monoclinic HfO2 (space group P21/c), Ca on Hf's site next to Ta on Hf's site, charge 0, spin 1/2, about C1 symmetry, nucleus: O with 1 O at 2.12 Å and 4 Hf at 2.21 to 2.36 Å, 2.12 Å from the atom with the most spin / r2SCAN on HSE06 geometries (remark: this charge is never the stable one; in a test radical the isotropic part was over 25% off the all-electron value) / ¹⁷O isotropic hyperfine coupling constant -85.9 MHz / ¹⁷O anisotropic HFCC A_aniso (A∥ = A_iso + 2A_aniso) -59.7 MHz
MoN (space group Pnma, orthorhombic), vacancy-assisted Y migration, on the Mo site, paired with a V_Mo, axes b < c < a / RPBE on r2SCAN geometries (remark: not checked against measurements; the perfect host can distort, which makes this less sure; a structure wasn't relaxed in its final electronic state) / solute–vacancy binding energy (positive = attractive) 0.83 eV
Zn diffusion along the coincidence interface of Cu(111) with bcc Ta(110), 14:10 coincidence cell, rotation angle 10.2°, Ta strained by 3.1% and -2.7% / PBEsol (remark: the same calculation in r2SCAN missed its lab check; an idealized interface) / migration energy of the Zn–vacancy pair on Cu sites along [-101] 1.23 eV / migration energy of the Zn–vacancy pair on Cu sites along [1-21] 1.23 eV
baddeleyite (ZrO2), substitutional Pd on the Zr site (PdZr), q = -1, S = 1/2, approximately C1 symmetry / DD-PBE0 on HSE06 geometries / total oxygen spin population 0.32 electrons / total palladium spin population 0.65 electrons / total zirconium spin population 0.03 electrons
α-quartz SiO2, complex of the O vacancy and substitutional Al on the Si site (VO–AlSi), N↑ − N↓ equivalent to 1 μB at q = 0 and 0 μB at q = -1 / r²SCAN (remark: one charge is never the lowest (negative U); such values missed their lab check) / E(q = 0, Req of q = -1) − E(q = 0, Req of q = 0) 1.62 eV / S (q = 0, from the q = -1 geometry) 41 / 1D effective phonon energy ħΩ, charge 0, 0/-1 CCD 34 meV / E(q = -1, Req of q = 0) − E(q = -1, Req of q = -1) 2.11 eV / S (q = -1, from the q = 0 geometry) 37 / 1D effective phonon energy ħΩ, charge -1, 0/-1 CCD 52 meV
N2 adsorbed on Ru(0001) precovered with 2,4-dimethylpentadienyl at 1.3 per nm², 1.59 nm² cell, dmpd: 2,4-dimethylpentadienyl / optB88-vdW//rev-vdW-DF2 (remark: the same calculation in rev-vdW-DF2 missed its lab check on clean surfaces; the clean surface's cell may differ in width) / coverage-induced change in adsorption energy from the clean surface (positive if weaker) 0.00 eV
calcium- and tin-codoped wurtzite GaN, with 4.17% and 4.17% of cation sites occupied, respectively, unstressed, disorder represented by a single Ga44Ca2Sn2N48 quasirandom cell / HSE06 on r2SCAN+rVV10 geometries (remark: this method missed its lab check) / calculated band-gap energy (counting any defect levels) 2.9 eV
GaAs, Ru in an interstitial position (Ru_i), N↑ − N↓ equivalent to 1 μB at q = +1 and 2 μB at q = 0 / HISS (remark: such barriers missed their lab check, and real ones can be far lower) / Eb,n (classical, CC diagram, q = +1 before capture) 1.35 eV / Marcus-theory energy barrier to electron capture, initial charge +1 0.90 eV / nonradiative hole capture barrier in the Marcus approximation, charge state 0 before capture 0.31 eV
C_O + H near the interface of amorphous SiO2 on amorphous InGaZnO4, at a depth of 1.2 Å in amorphous SiO2 from interface 1 / HSE06 (remark: one site in one model; this method missed its lab check) / thermodynamic transition level ε(0/-1) relative to the valence band maximum of amorphous InGaZnO4 2.55 eV
RuTi (space group Pm-3m), dissolved Ir, rich limits set by the pure elements or spontaneous vacancies, ignoring other compounds / PBEsol on r2SCAN geometries (remark: the same calculation in r2SCAN missed its lab check; this route is in doubt) / Q (V_Ru mechanism, equilibrium, Ru-rich, from the most stable site) 7.12 eV / equilibrium Ea for Ti-vacancy-assisted diffusion from the ground-state site, Ru-rich 6.04 eV / equilibrium Ea for Ru-vacancy-assisted diffusion from the ground-state site, Ti-rich 5.61 eV / Q (V_Ti mechanism, equilibrium, Ti-rich, from the most stable site) 10.57 eV
monoclinic Ga2O3, complex of substitutional Zn on the Ga site and substitutional Fe on the Ga site (ZnGa–FeGa), charge +2, spin 3, on the Ga site with 4 O at a mean 1.84 Å and the Ga site with 6 O at a mean 2.00 Å, about C1 symmetry, nucleus: O with 2 Ga at 1.82 to 1.96 Å and 1 Fe at 1.98 Å, 1.98 Å from the atom with the most spin / HSE06 (remark: the ground state is unsure) / ¹⁷O isotropic hyperfine coupling constant -13.8 MHz / ¹⁷O anisotropic HFCC A_aniso (A∥ = A_iso + 2A_aniso) -2.48 MHz / ¹⁷O nuclear quadrupole coupling e²Qq/h 4.90 MHz / EFG asymmetry (Vxx − Vyy)/Vzz 0.60 / local spin population from Voronoi analysis 0.165 electrons / PAW-sphere s spin population of the atom 0.010 electrons
bare (1-102)-oriented α-Al2O3 substrate, ordered monolayer of the alcohol C12H26O (R-OH → RO* + H*, R = dodecyl, H* on a surface anion) / rev-vdW-DF2 (remark: this kind of calculation missed its lab check) / most favorable packing density by energy per molecule (2.74 or 4.11) 4.11 molecules/nm²
C_O + F near the interface of amorphous HfO2 on amorphous InGaZnO4, at a depth of 3.1 Å in amorphous InGaZnO4 from interface 1 / HISS (remark: one site in one model; one charge is only metastable; includes a wider rearrangement of the stack; an unsure charge correction; the same calculation in HSE06 missed its lab check) / thermodynamic transition level ε(+5/+3) relative to the valence band maximum of amorphous InGaZnO4 4.64 eV
4H-SiC(0001) passivated with one OH group per surface silicon, band of the antisymmetric Mo-O stretch of O bonded to Mo (mixed with the Si-O stretch of O bonded to Mo and Si; one mode per cell) at the reacting site after the step O-H* + MoO2Cl2 → O-MoO2Cl* + HCl, 1.0 nm² surface cell / PBEsol (remark: not checked against measurements; an idealized termination; the product may have lower forms) / infrared band strength per cell for out-of-plane polarisation 85 km/mol
amorphous Si2N2O with 1.7 NH2, 3.4 OH and 3.4 NH per nm², Cl atom (bonded to Hf; one of 4 alike) of intact adsorbed HfCl4, coverage 0.85 per nm² / HSE06 ΔSCF on r2SCAN+rVV10 geometries (remark: not checked against measurements; one small patch, and a learned potential made the glass; the surface is metastable, as it has a lower form) / Cl 2p3/2 binding energy minus that of Cl bonded to Hf in gaseous HfCl4 -2.51 eV
AlN, complex of the Al vacancy and substitutional Mg on the Al site (VAl–MgAl), charge 0, spin 1, about Cs symmetry, nucleus: Al with 4 N at 1.87 to 1.88 Å, 3.81 Å from the atom with the most spin, mean of 2 alike / HSE06 (remark: the ground state is unsure; may be spin-contaminated; the isotropic part lacks core polarization) / ²⁷Al principal hyperfine constant Aii (smallest in magnitude) -12.8 MHz / intermediate-magnitude principal value of the ²⁷Al hyperfine tensor -14.4 MHz / ²⁷Al principal hyperfine constant Aii (largest in magnitude) -15.2 MHz